1. Ta4 Ti3 W2 (space group No. 164): r²SCAN+SOC density of states within about 0.2 eV of the Fermi level 1.378 states/eV per atom
2. Nb2O5 (space group P21/m): r²SCAN+D3(BJ) formation energy -2.8 eV/atom [lab value: Nb2O5 (α, P2/m): formation enthalpy -1899.5 kJ/mol, or -2.8125 eV/atom (298 K)]
3. Au1 B4 Ba2 Pt2 Rh1 (space group No. 21): vdW-DF3-opt2 volume 18 Å³/atom
4. AlGe2Sb (space group I-42d): r2SCAN (remark: without LO-TO splitting) highest zone-center phonon 369 cm-1
5. Ga1 In2 Zr1 (space group No. 123): PET-OMAD-S (machine-learned potential) elastic constant C44 43.31 GPa, Poisson's ratio (Hill average) 0.304, longitudinal speed of sound in a polycrystal 4.251 km/s, transverse speed of sound in a polycrystal 2.257 km/s, elastic Debye temperature 276.5 K
6. Li2 O4 P1 Tl1 (space group No. 121), ε = -1.5% along [100], all other strain components zero: DSH theoretical smallest direct gap 5.710 eV
7. Ca1 Rb2 S4 Th1 (space group No. 10): MACE-MPA-0 (machine-learned potential) shear modulus (Hill average) 20.31 GPa, Young's modulus (Hill average) 50.96 GPa, Poisson's ratio (Hill average) 0.255, longitudinal speed of sound in a polycrystal 3.946 km/s, transverse speed of sound in a polycrystal 2.264 km/s, elastic Debye temperature 241.2 K
8. MgNi2Ga (space group P4/mmm), on the lattice of MgPd2Ga: PBEsol (remark: without LO-TO splitting) highest zone-center phonon 269 cm-1
9. Mg2 S4 Se1 Zn3 (space group No. 160): PET-OMAD-S (machine-learned potential) elastic constant C44 16.90 GPa, Poisson's ratio (Hill average) 0.340, longitudinal speed of sound in a polycrystal 5.160 km/s, transverse speed of sound in a polycrystal 2.542 km/s, elastic Debye temperature 307.3 K
10. In1 Ni3 (space group No. 194), -2.4% [1-100] uniaxial strain: PBEsol+DMFT largest lasting moment of a d shell in the paramagnet 0.192 μB, largest instantaneous moment of a d shell 1.005 μB, mass enhancement of the quasiparticles 1.845
11. Cs2 F6 Na1 Zn1 (space group No. 225): r²SCAN+D3(BJ) (remark: doubtful: the average over energy may be far from the value at the Fermi level itself, and can even change the other way) density of states within about 0.2 eV of the Fermi level 0.898 states/eV per atom
12. Cd2 Mg1 Sn2 Te5 (space group No. 119): AM05 (remark: doubtful: the gap is so narrow that the bands may be inverted) hole mass (harmonic mean over directions) 0.570 m_e
13. beta-Al<sub>2</sub>TiO<sub>5</sub>, -2% [001] uniaxial strain: rigid-ion Morse (force field) (remark: doubtful: it relaxed to a cell whose proportions differ from the given one's by over 8%) volume 10 Å³/atom
14. Al1 Pt1 Ti1 (space group No. 194), +1.2% [11-20] uniaxial strain: r2SCAN volume 15 Å³/atom
15. α-HgS, -3% equibiaxial strain in (10-10): r²SCAN+D3(BJ) lattice constant c 9.270 Å, density 8.264 g/cm³, mean distance to the nearest neighbour 2.389 Å, shortest distance from Hg to its first shell of neighbours 2.385 Å, longest distance from Hg to its first shell of neighbours 2.395 Å, strain normal to the (10-10) plane 2.896 % [lab value: unstrained HgS (cinnabar, P3121): density 8.2 g/cm³ (calculated from X-ray cell); unstrained HgS (α (cinnabar), P3121): c = 9.495 Å (X-ray diffraction)]
16. Ge2 P2 Te5 (space group No. 164): LDA bulk modulus 48 GPa
17. In1 S5 Sc1 Te1 (space group No. 1): r2SCAN static dielectric constant 16
18. Al1 Zn3 (space group No. 166): PBEsol (remark: without LO-TO splitting) highest zone-center phonon 274 cm-1
19. Ca1 Cu4 In1 (space group No. 216), +1.5% [001] uniaxial strain: PET-OMat-S (machine-learned potential) volume 16 Å³/atom
20. FrCsAgGaCl6 (space group F-43m): r²SCAN+rVV10+SOC theoretical smallest direct gap 1.431 eV
21. ScAl2 (space group P6/mmm): HSE06 volume 18 Å³/atom
22. InGeBiS (space group P3m1): PET-OMAD-S+D3(BJ) (machine-learned potential) shear modulus (Hill average) 20.04 GPa, Young's modulus (Hill average) 51.89 GPa, elastic constant C11 76.49 GPa, elastic constant C12 25.20 GPa, elastic constant C13 28.47 GPa, elastic constant C33 62.76 GPa
23. Al1 In1 S6 Si2 (space group No. 8): LDA formation energy -0.8 eV/atom
24. V-phase Sc<sub>2</sub>AlSi<sub>2</sub>: HSE06 (remark: doubtful) density of states within about 0.2 eV of the Fermi level 0.249 states/eV per atom